Relaxed structures from a DFT study of these cases:
- cleavage on the (010) plane of ZrSi2 (Cmcm); C49 structure, axes c < a < b
- the (010) surface of ZrSi2 (Cmcm); C49 structure, axes c < a < b

They can include metastable forms, forms that only their symmetry keeps from distorting, and reference structures, such as a clean host or a free molecule. Many lattices were held, and may come from another functional. Learned potentials proposed many of the starting structures, and made any amorphous part.

A slab (12 Si and 6 Zr atoms), relaxed in r2SCAN with the first 4 atoms held:
18
Lattice="3.6664 0 0 0 3.6865 0 0 0 34.8" pbc="T T F"
Zr 0.917 0 15.829
Si 2.75 1.843 16.638
Si 0.917 1.843 18.171
Zr 2.75 0 18.98
Si 2.75 1.843 6.707
Zr 0.917 1.843 8.595
Si 2.75 0 8.964
Si 0.917 0 10.676
Zr 2.75 1.843 11.531
Si 2.75 0 13.666
Si 0.917 1.843 13.664
Si 0.917 0 21.144
Si 2.75 1.843 21.145
Zr 0.917 1.843 23.278
Si 2.75 0 24.133
Si 0.917 0 25.845
Zr 2.75 1.843 26.215
Si 0.917 1.843 28.103

A slab (12 Si and 6 Zr atoms), relaxed in r2SCAN with the first 4 atoms held:
18
Lattice="3.6664 0 0 0 3.6865 0 0 0 33.3" pbc="T T F"
Zr 2.75 0 14.493
Si 0.917 0 16.638
Si 2.75 1.843 16.632
Zr 0.917 1.843 18.776
Si 0.917 0 6.567
Zr 2.75 1.843 7.104
Si 2.75 0 9.214
Si 0.917 1.843 9.222
Zr 0.917 0 11.368
Si 2.75 1.843 12.156
Si 0.917 1.843 13.696
Si 2.75 0 19.574
Si 0.917 0 21.113
Zr 2.75 1.843 21.901
Si 2.75 0 24.047
Si 0.917 1.843 24.055
Zr 0.917 0 26.166
Si 2.75 1.843 26.703

A slab (12 Si and 6 Zr atoms), relaxed in r2SCAN with the first 6 atoms held:
18
Lattice="3.6664 0 0 0 3.6865 0 0 0 32.7" pbc="T T F"
Si 2.75 0 13.684
Si 0.917 1.843 13.691
Zr 0.917 0 15.829
Si 2.75 1.843 16.638
Si 0.917 1.843 18.171
Zr 2.75 0 18.98
Si 0.917 0 6.228
Si 2.75 1.843 6.223
Zr 0.917 1.843 8.472
Si 2.75 0 9.13
Si 0.917 0 10.705
Zr 2.75 1.843 11.541
Si 0.917 0 21.145
Si 2.75 1.843 21.151
Zr 0.917 1.843 23.277
Si 2.75 0 24.17
Si 0.917 0 25.822
Zr 2.75 1.843 26.237

A slab (12 Si and 6 Zr atoms), relaxed in r2SCAN with the first 4 atoms held:
18
Lattice="3.6664 0 0 0 3.6865 0 0 0 34.8" pbc="T T F"
Zr 0.915 0 15.829
Si 2.749 1.844 16.637
Si 0.915 1.844 18.171
Zr 2.749 0 18.98
Si 2.751 0 6.979
Zr 0.918 1.844 8.34
Si 2.751 0 9.275
Si 0.918 0 10.716
Zr 2.751 1.844 11.541
Si 2.75 0 13.679
Si 0.917 1.844 13.689
Si 0.914 0 21.129
Si 2.747 1.844 21.119
Zr 0.913 1.844 23.267
Si 2.746 0 24.092
Si 0.913 0 25.534
Zr 2.746 1.844 26.469
Si 0.913 0 27.829

A slab (24 Si and 12 Zr atoms), relaxed in r2SCAN with the first 8 atoms held:
36
Lattice="0 3.6865 0 -7.3327 0 0 0 0 34.8" pbc="T T F"
Zr -6.417 0 15.828
Zr -2.75 0 15.828
Si -4.584 1.843 16.637
Si -0.917 1.843 16.637
Si -6.417 1.843 18.171
Si -2.75 1.843 18.171
Zr -4.584 0 18.979
Zr -0.917 0 18.979
Si -4.584 0 6.977
Si -0.917 0 6.977
Zr -6.417 1.843 8.337
Zr -2.75 1.843 8.337
Si -4.584 0 9.274
Si -0.917 0 9.274
Si -6.417 0 10.717
Si -2.75 0 10.717
Zr -4.584 1.843 11.54
Zr -0.917 1.843 11.54
Si -4.584 0 13.678
Si -0.917 0 13.678
Si -6.417 1.843 13.689
Si -2.75 1.843 13.689
Si -6.417 0 21.13
Si -2.75 0 21.13
Si -4.584 1.843 21.119
Si -0.917 1.843 21.119
Zr -6.417 1.843 23.268
Zr -2.75 1.843 23.268
Si -4.584 0 24.091
Si -0.917 0 24.091
Si -6.417 0 25.533
Si -2.75 0 25.533
Zr -4.584 1.843 26.47
Zr -0.917 1.843 26.47
Si -6.417 0 27.83
Si -2.75 0 27.83

A slab (24 Si and 12 Zr atoms), relaxed in r2SCAN with the first 8 atoms held:
36
Lattice="0 3.6865 0 -7.3327 0 0 0 0 34.8" pbc="T T F"
Zr -6.416 3.686 15.829
Zr -2.75 3.686 15.829
Si -4.583 1.843 16.638
Si -0.917 1.843 16.638
Si -6.416 1.843 18.171
Si -2.75 1.843 18.171
Zr -4.583 3.686 18.98
Zr -0.917 3.686 18.98
Si -3.02 3.686 6.29
Si -4.435 1.843 6.351
Si -0.804 3.686 6.929
Zr -6.444 1.843 8.331
Zr -2.697 1.843 8.544
Si -4.586 3.686 9.02
Si -0.904 3.686 9.33
Si -6.374 3.686 10.677
Si -2.786 3.686 10.745
Zr -4.591 1.843 11.524
Zr -0.916 1.843 11.549
Si -6.409 1.843 13.686
Si -2.748 1.843 13.681
Si -4.582 3.686 13.678
Si -0.914 3.686 13.678
Si -4.585 1.843 21.141
Si -0.913 1.843 21.139
Si -6.416 3.686 21.14
Si -2.75 3.686 21.133
Zr -6.416 1.843 23.269
Zr -2.749 1.843 23.263
Si -4.499 3.686 24.169
Si -0.999 3.686 24.169
Si -6.415 3.686 25.448
Si -2.749 3.686 25.984
Zr -4.669 1.843 26.353
Zr -0.829 1.843 26.353
Si -6.415 3.686 27.758

A slab (24 Si and 12 Zr atoms), relaxed in r2SCAN with the first 8 atoms held:
36
Lattice="3.6664 0 0 0 7.3729 0 0 0 34.8" pbc="T T F"
Zr 0.916 0 15.828
Zr 0.916 3.686 15.828
Si 2.749 1.843 16.637
Si 2.749 5.53 16.637
Si 0.916 1.843 18.171
Si 0.916 5.53 18.171
Zr 2.749 0 18.979
Zr 2.749 3.686 18.979
Si 2.749 0 6.988
Si 2.749 3.686 6.988
Zr 0.916 1.843 8.347
Zr 0.916 5.53 8.347
Si 2.749 0 9.282
Si 2.749 3.686 9.282
Si 0.916 0 10.721
Si 0.916 3.686 10.721
Zr 2.749 1.843 11.545
Zr 2.749 5.53 11.545
Si 2.749 0 13.685
Si 0.916 1.843 13.694
Si 2.749 3.686 13.685
Si 0.916 5.53 13.694
Si 0.916 0 21.123
Si 2.749 1.843 21.113
Si 0.916 3.686 21.123
Si 2.749 5.53 21.113
Zr 0.916 1.843 23.263
Zr 0.916 5.53 23.263
Si 2.749 0 24.086
Si 2.749 3.686 24.086
Si 0.916 0 25.525
Si 0.916 3.686 25.525
Zr 2.749 1.843 26.461
Zr 2.749 5.53 26.461
Si 0.916 0 27.82
Si 0.916 3.686 27.82

A slab (24 Si and 12 Zr atoms), relaxed in r2SCAN with the first 8 atoms held:
36
Lattice="3.6664 0 0 0 7.3729 0 0 0 34.8" pbc="T T F"
Zr 0.916 0 15.829
Zr 0.916 3.686 15.829
Si 2.75 1.843 16.638
Si 2.75 5.53 16.638
Si 0.916 1.843 18.171
Si 0.916 5.53 18.171
Zr 2.75 0 18.98
Zr 2.75 3.686 18.98
Si 2.75 5.788 6.219
Si 0.916 7.217 6.302
Si 2.75 3.592 6.887
Zr 0.916 1.892 8.269
Zr 0.916 5.467 8.489
Si 2.75 0.016 8.955
Si 2.75 3.648 9.314
Si 0.916 0.028 10.553
Si 0.916 3.674 10.792
Zr 2.75 1.816 11.528
Zr 2.75 5.551 11.538
Si 2.75 0 13.676
Si 0.916 1.838 13.677
Si 2.75 3.697 13.678
Si 0.916 5.534 13.674
Si 2.75 1.848 21.142
Si 0.916 3.683 21.125
Si 2.75 5.522 21.142
Si 0.916 7.37 21.132
Zr 0.916 1.872 23.287
Zr 0.916 5.493 23.287
Si 2.75 7.368 24.002
Si 2.75 3.682 24.282
Si 0.916 7.368 25.438
Si 0.916 3.681 25.91
Zr 2.75 5.64 26.35
Zr 2.75 1.723 26.351
Si 0.916 7.367 27.747
